LaZn2AsN [Cmcm] was studied in r²SCAN, where its electric field gradient Vzz at N equals 3.89 ×10²¹ V/m², its electric field gradient asymmetry η at the nitrogen nucleus equals 0.00, its unsigned quadrupole coupling constant (QCC) of N equals 1.92 MHz and its highest pure quadrupole resonance frequency of nitrogen equals 1.44 MHz. orthorhombic Sn5MgCa2 [Pbam, orthorhombic] was studied in r²SCAN, where its unsigned quadrupole coupling constant (QCC) of Mg equals 0.974 MHz and its highest pure quadrupole resonance frequency of magnesium equals 0.287 MHz. cubic CrCu6O8 [Fm-3m, cubic] was studied in HSE, where its magnitude of the largest Cr magnetic moment within atomic spheres equals 2.11 Bohr magnetons, its magnitude of the largest Cu magnetic moment within atomic spheres equals 0.69 Bohr magnetons and its magnitude of the largest O magnetic moment within atomic spheres equals 0.12 Bohr magnetons. YbRhIn2 [Cmcm] was studied in r²SCAN, where its B0 equals 83 GPa. orthorhombic Mn2CuPbCl8 [Cmmm, orthorhombic] was studied in r2SCAN+U+rVV10, where its volume equals 24 Å³ per atom. orthorhombic BiAg2F6 [Pmn21, orthorhombic] was studied in r²SCAN, where its shortest Ag–F distance equals 2.22 Å and its shortest Bi–F distance equals 2.26 Å. tetragonal Zn4CdSc5 [P4/mmm, tetragonal] was studied in r²SCAN, where its interband imaginary permittivity ε″ at 3 eV equals 11 and its interband imaginary permittivity ε″ at 5 eV equals 7.6. monoclinic Al3Ba2Si2 [C2/m, monoclinic] was studied in r²SCAN, where its elastic tensor component C11 equals 82.7 GPa, its elastic tensor component C12 equals 26.2 GPa, its elastic tensor component C13 equals 22.3 GPa, its elastic tensor component C22 equals 106 GPa, its elastic tensor component C23 equals 17.3 GPa and its elastic tensor component C33 equals 112 GPa.